Compound & Symmetry & Case & Theory & Remark & ⁹¹Zr quadrupole coupling constant C$_Q$ [MHz] & Quadrupole asymmetry parameter \\
\hline
HZO & Pc & v$_\text{O}$–v$_\text{O}$ pair, polar orthorhombic phase, Hf and Zr in alternate (001) planes, charge -1, spin 1/2, on the O site with 2 Hf and 2 Zr at a mean 2.19 Å and the O site with 2 Hf and 2 Zr at a mean 2.19 Å, about C1 symmetry, nucleus: Zr with 6 O at 2.07 to 2.24 Å, 3.4 Å from the atom with the most spin & HSE06 & not checked against measurements; this charge is never the stable one & -35.0 & 0.24 \\